DFT results

Formula & Symmetry & Case & Functional & Result & observed \\
\hline
V$_4$MgO$_{10}$ & P2$_1$ & - & r2SCAN+U & shear modulus 33 GPa; Young's modulus 85 GPa & - \\
LuWO4 & P2/c & - & r2SCAN+U+rVV10 & density 10.04 g/cm³; energy above competing phases 8 meV/atom & - \\
KCo2Se3 & Cmcm & - & r2SCANh & formation energy -0.62 eV per atom & - \\
β-MnO$_2$ & P4$_2$/mnm & - & GGA-PBEsol & shear modulus 113 GPa; Young's modulus 293 GPa & - \\
Cu$_5$Mn & C2/m & transition: Curie & r2SCAN disordered spins & mean-field Curie temperature from disordered spins 208 K & - \\
SrSeO$_4$ & I4$_1$/a & - & r2SCAN meta-GGA & density 4.59 g/cm³; energy above competing phases 9 meV/atom; cohesive energy 4.46 eV/atom & SrSeO4 (orthorhombic): density 4.25 g/cm³ (298 K) \\
Cd$_2$SiTe$_4$ & I$\bar{4}$2m & temperature: 300, doping: 20 & r2SCAN with spin-orbit coupling & conductivity mass with 10²⁰ electrons per cm³ at 300 K 0.95 mₑ; peak power factor with electrons at 300 K for 10 fs 11.9 μW/(cm K²); peak power factor with electrons at 300 K for 10 fs along the best axis 16.8 μW/(cm K²); conductivity mass with 10²⁰ holes per cm³ at 300 K 1.04 mₑ; peak power factor with holes at 300 K for 10 fs 18.7 μW/(cm K²); peak power factor with holes at 300 K for 10 fs along the best axis 20.8 μW/(cm K²) & - \\
Zn$_{10}$Co$_2$Y & Fmmm & - & r2SCAN meta-GGA & bulk modulus 106 GPa & - \\
Tl4GeS4 & Cc & (11-1) surface & r2SCAN meta-GGA & surface energy 0.10 J/m² & - \\
Fe$_5$B$_6$ & Cmmm & (151)-oriented surface & r2SCAN meta-GGA & surface energy 2.07 J/m² & - \\
HfPtGa & P-62c & - & r2SCAN meta-GGA & volume 17.2 Å³ per atom & - \\
Ca$_2$SrSb$_2$ & P$\bar{3}$m1 & - & r2SCAN meta-GGA & net magnetic moment 0.00 μB per atom & - \\
FeRu$_2$Si & Fm$\bar{3}$m & - & r2SCAN meta-GGA & net magnetic moment 1.02 μB per atom & - \\
Fe$_3$Mn$_4$ & P1 & - & r2SCAN meta-GGA & volume 13.1 Å³ per atom & - \\
CuSbAs2 & I-42d & - & r2SCAN+rVV10 & density 5.83 g/cm³; energy above competing phases 64 meV/atom; cohesive energy 3.20 eV/atom; states at Fermi level 0.09 per eV per atom & - \\
CuRa$_2$SeO$_6$ & I4/mmm & - & HSE06 hybrid DFT & calculated band gap 1.86 eV & - \\